Simulation summary

crystal  symmetry  case  functional  remark  result
clean (10-10)-oriented GaN surface  -  C atom (bonded to H and 2 C, and to Ga of the surface; one of 2 alike) of intact adsorbed MgCp2, coverage 1.01 per nm²  r2SCAN ΔSCF on r2SCAN+rVV10 geometries  not checked against measurements; partly dissociated, with a bond stretched by over 18%  carbon 1s core-electron binding energy shift (ΔCEBE) relative to the C site bonded to H, 2 C and Mg in a free magnesocene molecule -0.63 eV; ΔEIS(C 1s) vs. C bonded to H, 2 C and Mg in gaseous MgCp2 0.96 eV; ΔBE_final(C 1s) vs. C bonded to H, 2 C and Mg in gas-phase Mg(C5H5)2 -1.59 eV
bare (111) slab of bixbyite-phase In2O3  -  C atom (bonded to 3 H and C; C-C 1.51 Å) of intact adsorbed iPrOH, coverage 0.56 per nm²  r2SCAN ΔSCF on r2SCAN+rVV10 geometries  not checked against measurements  core-level C 1s binding-energy shift (relative to C bonded to 3 H and C in gaseous iPrOH) -0.13 eV; initial-state part of the C 1s shift (relative to C bonded to 3 H and C in gaseous iPrOH) 1.19 eV; final-state (screening) part of the C 1s shift (relative to C bonded to 3 H and C in gaseous iPrOH) -1.32 eV
hydroxylated α-Al2O3 (0001) facet with bridge-bonded OH at a surface concentration of 15.3/nm²  -  C atom (bonded to 3 H and C; one of 6 alike) of intact adsorbed Al(iBu)3, coverage 0.73 per nm²  PBEsol ΔSCF on r2SCAN+rVV10 geometries  not checked against measurements  core-level C 1s binding-energy shift (relative to C bonded to 3 H and C in gaseous Al(iBu)3, a mean over 6 such atoms) -1.59 eV
hydroxylated wurtzite ZnO(0001) surface with 5.6 OH per nm² in bridge sites  -  C atom (bonded to 2 H, C and Zn) of intact adsorbed ZnEt2, coverage 0.92 per nm²  HSE06 ΔSCF on r2SCAN+rVV10 geometries  not checked against measurements; the slab has an unscreened polarization field; at best metastable, as a reacted form is lower; a bond of the surface opens  C 1s CLS relative to C bonded to 2 H, C and Zn in gas-phase DEZ -2.23 eV
α-cristobalite SiO2(101) with 4.9 Q³ silanols/nm²  -  C atom (in C10H10O3Sc; bonded to H and 2 C; C-C 1.35 to 1.47 Å) of the adsorbed product of the step O-Sc(C5H5)2* + O3 → O-Sc(C5H5)(C5H5O3)* (earlier: ScCp3 binds at O-H and loses Cp as CpH), coverage 0.61 per nm²  r2SCAN ΔSCF on r2SCAN+rVV10 geometries  not checked against measurements; the product may have lower forms  core-level C 1s binding-energy shift (relative to C bonded to H, 2 C and Sc in gaseous ScCp3) 0.28 eV; initial-state part of the C 1s shift (relative to C bonded to H, 2 C and Sc in gaseous ScCp3) 0.57 eV; final-state (screening) part of the C 1s shift (relative to C bonded to H, 2 C and Sc in gaseous ScCp3) -0.29 eV
ordered Hf0.5Zr0.5O2  Pc, No. 7  C_O–Ga_Hf, polar orthorhombic phase, Hf and Zr in alternate (001) planes, charge +1, on the O site with 2 Hf at 2.12 to 2.24 Å and 2 Zr at 2.15 to 2.26 Å, atom: C with 2 O at 1.46 to 1.50 Å, 1 Ga at 1.93 Å and 2 Zr at 2.36 to 2.79 Å, part of the defect  PBEsol ΔSCF on r2SCAN geometries  such values missed their lab check  C 1s core-level shift with respect to C_O in the -2 charge state 5.42 eV
bare Cu(111) surface  -  C atom (bonded to 2 H and 2 C; one of 2 alike) of intact adsorbed BuOH, coverage 1.14 per nm²  r2SCAN ΔSCF on r2SCAN+rVV10 geometries  not checked against measurements; the hole is probably overscreened in this small cell  core-level C 1s binding-energy shift (relative to C bonded to 2 H and 2 C in gaseous BuOH, a mean over 2 such atoms, after adding the adsorbate-free surface's work function) -0.77 eV; final-state (screening) part of the C 1s shift (relative to C bonded to 2 H and 2 C in gaseous BuOH, a mean over 2 such atoms, after adding the adsorbate-free surface's work function) -1.87 eV
bare β-Si3N4(0001)  -  C atom (bonded to H and 2 C) of intact adsorbed RuCp2, coverage 0.67 per nm²  r2SCAN ΔSCF on r2SCAN+rVV10 geometries  not checked against measurements; the surface is metastable, as it has a lower form; partly dissociated, with a bond stretched by over 18%; less sure, as electrons probably drifted into a level that the hole pulls down  core-level C 1s binding-energy shift (relative to C bonded to H, 2 C and Ru in gaseous RuCp2) -0.16 eV; final-state (screening) part of the C 1s shift (relative to C bonded to H, 2 C and Ru in gaseous RuCp2) -2.01 eV